According to PBEsol, CaIrGaZn [R3m] has a θ_D from elastic constants of 221.1 K.

At the revTPSS level, WMoSn intermetallic [No. 139] (biaxially strained by +1% in the (001) plane) shows a density of states within about 0.2 eV of the Fermi energy of 0.355 states/eV per atom.

According to r²SCAN, PtNi intermetallic [No. 166] (at the lattice parameters of CuNi) has a mean distance to the closest neighbouring atom of 2.481 Å and a mean Pt-site bond distance (CN = 12) of 2.487 Å.

According to PBEsol, Zr2RuHg [P4/mmm] has an incompressibility of 145 GPa.

According to SevenNet-0 (machine-learned potential), ZrInSn [Cmcm] has an arithmetic mean of the Voigt and Reuss shear moduli of 12.53 GPa, an E_Hill of 35.62 GPa, a Poisson's ratio (Voigt–Reuss–Hill average) of 0.421, a longitudinal sound velocity v_l (polycrystalline) of 3.437 km s⁻¹, a shear sound speed (polycrystalline) of 1.270 km s⁻¹ and a θ_D from elastic constants of 150.7 K.

At the PBEsol level, the yttrium gold telluride YAuTe2 [No. 166] shows an average volume per atom of 36.0 Å^3/atom.

At the r²SCAN level, Cs2Na2ZrS3Se [P1] (remark: doubtful) shows a hole eff. mass (directional harmonic avg.) of 4.381 mₑ.

According to r²SCAN, RbLiBr2 [Immm] (-1.5% uniaxial strain along [100]) has a lowest optical phonon frequency at Γ (imaginary shown as negative) of 26.16 cm⁻¹, an orientationally averaged electronic relative permittivity ε_r,∞ of 2.612 and a long-wavelength refractive index n_∞ averaged over polarisation directions of 1.616.

At the HSE06 level, RuPt3 intermetallic [No. 47] shows a computed band gap of 0.00 eV.

At the r²SCAN level, CsLi2SeCl [No. 107] shows an average volume per atom of 25.7 Å^3/atom.

At the r2SCAN+rVV10 level, PtNiCuAl3 intermetallic [No. 156] (-1.2% [1-100] uniaxial strain) shows a density of states within about 0.2 eV of the Fermi energy of 0.239 states/eV per atom and an applied uniaxial stress (σ > 0 for tension) of -1.978 GPa.

At the r2SCAN0 level, the zirconium sulfide ZrS2 [No. 166] (biaxially strained by +3% in the (0001) plane) shows a computed direct gap E_g,dir of 3.150 eV.

According to PBEsol, the potassium silver fluoride KAgF6 [No. 166] (at p = 1.5 GPa) has an average volume per atom of 14.3 Å^3/atom.

According to HSE06, TiV4W intermetallic [No. 216] (biaxially strained by +2% in the (001) plane) (remark: doubtful: the cells may differ in a second way, such as a distortion that only some of them made, so their differences needn't come from the stated change) has a density of states within about 0.2 eV of the Fermi energy of 0.591 states/eV per atom, a strain energy E_s of -3.922 meV per atom and an avg. in-plane stress (+ = tension) of 2.343 GPa.

At the DD-RSH-CAM level, ordered YCl1.5I1.5 [No. 174] shows a computed direct gap E_g,dir of 4.099 eV.

At the HISS level, ordered Sn0.4Si0.6 [No. 160] shows a computed direct gap E_g,dir of 0.579 eV.

According to rVV10, LiSO3F [No. 12] (biaxially strained by -0.75% in the (001) plane) has a computed direct gap E_g,dir of 5.589 eV.

When Ge0.75Si0.25 (alloy, Fd-3m) is measured, the electron mobility is 370 cm²/(V s) (2.9e+16 carriers per cm³). According to PBEsol on HSE06 bands with spin–orbit coupling, ordered Ge0.75Si0.25 [No. 160] (biaxially strained by +1% in the (0001) plane) (remark: doubtful) has an isotropic average of the electron mobility at T = 300 K of 11070 cm²/(V s), an electron mobility (strain-plane average, 300 K) of 15550 cm²/(V s), an out-of-plane component of the electron mobility μ_n under in-plane strain (300 K) of 2094 cm²/(V s), a μ_h (300 K, directional average) of 2210 cm²/(V s), a 300 K average hole mobility in the plane of the applied strain of 1023 cm²/(V s) and a p-type carrier mobility at 300 K, perpendicular to the plane of applied strain of 4584 cm²/(V s).

According to LMBJ, LiZnP [F-43m] has a computed direct gap E_g,dir of 2.700 eV.

At the rev-vdW-DF2 level, the titanium tin sulfide TiSnS4 [No. 164] shows a computed direct gap E_g,dir of 0.572 eV.

At the PET-MAD-S 1.6+D3(BJ) (machine-learned potential) level, Mg2HgZn2Se5 [I-4m2] shows a lowest optical phonon frequency at Γ (imaginary shown as negative) of 26.88 cm⁻¹.

At the HSE06 level, Zr4CuAg intermetallic [No. 123] (remark: without LO-TO splitting) shows a highest-frequency Γ mode without LO–TO splitting of 211 cm⁻¹.

At the LDA level, Al2Ga2SbAs3 [No. 25] (biaxially strained by +1.5% in the (001) plane) shows a strain energy E_s of 3.388 meV per atom and an avg. in-plane stress (+ = tension) of 1.529 GPa.

According to SG4, AgPd [P4/mmm] (3 + 3 superlattice) has a density of states within about 0.4 eV of the Fermi energy of 0.904 states/eV per atom.

At the PBE0-1/3 level, the strontium magnesium chromium oxide Sr2MgCrO6 [No. 87] shows a computed direct gap E_g,dir of 2.861 eV.

At the BEEF-vdW level, ZnHg3Te4 [R3m] shows a lowest optical phonon frequency at Γ (imaginary shown as negative) of 16.26 cm⁻¹.

According to PET-OMAD-S+D3(BJ) (machine-learned potential), the magnesium mercury zinc telluride MgHgZn2Te4 [No. 115] has a lowest optical phonon frequency at Γ (imaginary shown as negative) of 22.86 cm⁻¹.

At the HISS level, α-Ti (biaxially strained by +2.4% in the (10-10) plane) shows a density of states within about 0.2 eV of the Fermi energy of 0.570 states/eV per atom, an average electron speed at the Fermi level of 4.222 10⁵ m/s, a strain energy E_s of 15.33 meV per atom and an avg. in-plane stress (+ = tension) of 6.142 GPa.

According to PBEsol, Sr5Mg intermetallic [No. 155] has an E_form of 0.05 eV/atom.

According to HSE06, the calcium silver germanide CaAg3Ge [No. 99] has an average volume per atom of 21.7 Å^3/atom.

At the HSE06 level, the hafnium zirconium titanium nitride HfZrTi2N4 [No. 25] shows a computed band gap of 0.00 eV.

According to r2SCAN+D4, cubic diamond (C) (-1.2% [111] uniaxial strain) has a strain energy E_s of 3.212 meV per atom and an applied uniaxial stress (σ > 0 for tension) of -15.46 GPa.